Calculated properties

We ran r2SCAN+rVV10//rev-vdW-DF2 on B adatom layer on the (10-11) face of ruthenium (0.93 nm² cell) (remark: lies above a mixture of thinner and denser layers in rev-vdW-DF2) and found that its mean formation energy per adsorbate at 9.7 per nm², against BH3(g) and H2(g) is -1.78 eV.

We ran HSE06 ΔSCF on r2SCAN+rVV10 geometries on a surface Si atom (bonded to 3 O, and to C of the adsorbate; 1.0 Å below the adsorbate-free surface's top heavy atom) beside reacted CF2 (turned into CHF2O (with OH from the slab, on Si)) on α-quartz SiO2(0001) surface at a geminal hydroxyl coverage of 9.7 nm⁻² (coverage 0.70 per nm²) (remark: its lab check passed, but had no case like this; other products may be lower) and found that its Si 2p3/2 core-electron binding energy (CEBE) from the adsorbate-free substrate's vacuum level on a scale anchored to one measured line is 108.37 eV and its XPS chemical shift of Si 2p3/2 from the substrate component is -0.37 eV.

We ran RPBE//rev-vdW-DF2 on Ta(NH)F3/ε-TaN(10-11) (N-terminated surface) (remark: the same calculation in rev-vdW-DF2 missed its lab check) and found that its formation energy (reference phases: Ta(s), HF(g), NH3(g), H2(g)) is -6.20 eV.

When PtAl2 (space group Fm-3m) (fluorite-type structure) is calculated with DFT (r2SCAN), the Bader charge of Al (on the site beside 4 Pt and 6 Al) is 1.93 e and the Bader charge of Pt (on the site beside 8 Al) is -3.87 e.

When Ti solute at the Σ3 (112)[1-10] STGB in fcc Cu (one solute atom per 0.63 nm²) is calculated with DFT (PBEsol) (remark: the same calculation in r2SCAN missed its lab check), the solute segregation energy to the lowest-energy site from a substitutional site in bulk Cu (negative if bound) is -0.18 eV.

We ran r2SCAN ΔSCF on HSE06 geometries on an O atom (bonded to 3 Hf at 2.08 to 2.22 Å; 3.9 Å from the defect's centre; 1.7 Å into the amorphous HfO2 from the interface) at an O vacancy with 2 N in place of 2 O beside it (charge 0; 1.1 Å into the amorphous InGaZn4O7 from the interface) in a stack of non-crystalline HfO2 layer over a non-crystalline InGaZn4O7 underlayer (remark: atoms' shifts narrowly missed their lab check; one small model of the interface; includes a wider rearrangement of the stack; includes this model's interface dipole) and found that its core-level shift (CLS) of O 1s from its mean binding energy inside the pristine (defect-free) amorphous InGaZn4O7 is -0.70 eV.

When adsorbed CHCO on Mo(111) is calculated with rev-vdW-DF2, the net Bader charge of the adsorbate is -1.75 e, the ΔΦ (after minus before adsorption) at one adsorbate per 1.2 nm² is 0.16 eV and the highest harmonic vibrational frequency of the adsorbate is 2620 1/cm.

We ran hybrid DFT (HSE06) on interstitial Si in β-Si3N4 (space group P63/m) (charge -1, spin 1/2, about Cs symmetry) and found that its integrated spin density summed over all N sites is 0.29 electrons and its integrated spin density summed over all Si sites is 0.71 electrons.

When Ta_W–H_ad complex in free-standing monolayer 2H-WS2 is calculated with rev-vdW-DF2 (remark: the same atoms are lower as another defect; not checked against measurements), the formation energy when neutral (from bcc Ta, H2 gas and bcc W) is -0.05 eV.

We ran DFT (r2SCAN) on a Ga atom (with a share of the trapped electrons; neighbours O at 1.92, 2.01 and 2.09 Å; nearest metal Zn at 2.44 Å; 1.55 Å from the defect) at an O vacancy (charge 0; the missing O was bonded to 2 Ga and 1 Zn; nearest metals Zn at 1.5 Å, Ga at 1.5 Å, Ga at 2.6 Å, In at 3.3 Å and In at 3.8 Å) in low-density amorphous structure of InGaZnO4 at 5.24 grams per cubic centimetre (remark: not checked against measurements; a learned potential made the glass; includes a lasting rearrangement of the glass; with the core hole its sign may differ) and found that its ΔEB(Ga 1s, initial state) with respect to the pristine-film Ga average is 0.12 eV and its initial-state Ga 1s core-level binding energy shift relative to the same atom in the defect-free structure is -0.34 eV.

We ran ωB97X-D3(BJ) on gaseous RhCl(PF3)2⁻ (doublet, anion of: chlorobis(trifluorophosphine)rhodium) and found that its zero-point energy is 0.578 eV.

When a freestanding (101)-oriented HfO2 thin film 8 cation layers thick, cut from the ferroelectric orthorhombic Pca2_1 phase (polar axis c, at +3% biaxial strain, with 1 × (OH⁻ added on the positive face and H⁺ added on the negative face) per 39 Å² cell) is calculated with HSE06 on r2SCAN+rVV10 geometries (remark: this method missed its lab check; sensitive to the arrangement of H; the k-mesh can miss a band edge), the bulk-referenced ionization potential of the positively polarized surface is 8.45 eV and the ionization energy from the bulk VBM at the negative polar surface is 6.49 eV.

We ran transition-state theory on optB88-vdW//r2SCAN+rVV10 on the reaction [CH3O]* + Mo(PhEt)2 → [CH3O]Mo(PhEt)* + PhEt (Mo(PhEt)2 = bis(ethylbenzene)molybdenum) at a full inhibitor layer of trimethoxy(propyl)silane (bound by Si(nPr)(OMe)3 → SiC5H13O2* + CH3O*; 1.7 per nm²) on bare TiN(100) surface (1.78 nm² cell, gas at 10 Pa) (remark: not checked against measurements; no saddle was found; the products lie above the transition state; with estimated vibrations) and found that its log10 of the site-normalized net reaction rate in s⁻¹ at 150 °C, with competing channels neglected is -12.6, its log10 of the site-normalized net reaction rate in s⁻¹ at 250 °C, with competing channels neglected is -10.5 and its log10 of the site-normalized net reaction rate in s⁻¹ at 350 °C, with competing channels neglected is -9.0.

We ran rev-vdW-DF2//r2SCAN+rVV10 on the etch step (*Si)2(*SiCl)SiCl → the surface without it + SiCl2(g) (SiCl2 leaving, with its neighbour's Cl; once the site has reacted with 1 Cl2) on clean p(2×2)-reconstructed Si(100) surface with buckled dimers (1.18 nm² cell) (remark: r2SCAN+rVV10 missed its lab check on desorption; for the first to leave a perfect terrace) and found that its energy change of reaction through to fully separated products is 4.70 eV and its E_des(product) is 2.30 eV.

When O_i in a-In-Zn-O (In:Zn = 1:1) (at a site where it rests at charge 0 as a peroxide ion, with O bonded to Zn at 1.97 Å, In at 2.33 Å, In at 2.40 Å, and O bonded to In at 2.17 Å, Zn at 2.35 Å, In at 2.38 Å) is calculated with hybrid DFT (HSE06) (remark: a learned potential made the glass; not checked against measurements, and a related check on crystals missed; a single hole may be bound too weakly; one site in one model), the (0/-) level's depth below the conduction band minimum is 0.09 eV, the (-/2-) level's depth below the conduction band minimum is 0.82 eV, the (0/-) level relative to the valence band maximum is 1.84 eV and the (-/2-) level relative to the valence band maximum is 1.12 eV.

We ran DFT (r2SCAN) on substitutional Mn on the Zr site in baddeleyite (ZrO2) and found that its Bader charge on Mn for defect charge state q = +2 is 2.07 e, its Bader charge on Mn for defect charge state q = +1 is 2.03 e, its Bader charge on Mn for defect charge state q = 0 is 2.00 e, its Bader charge on Mn for defect charge state q = -1 is 1.84 e and its Bader charge on Mn for defect charge state q = -2 is 1.55 e.